DFT results

[PBEsol] InGe2Te3 [No. 164], in the InSn2Te3 lattice: ρ0λ along c = 18.87 10⁻¹⁶ Ω m²
[r2SCAN] Al2GaInSb4 [No. 115]: atomic volume = 30.7 Å^3/atom
[PBEsol] Be4Na4AsP3 [No. 44]: atomic volume = 17.3 Å^3/atom
[revPBE0] PbBr2 [Fm-3m]: min. optical phonon freq. at Γ (imag. as negative) = 32.00 cm^-1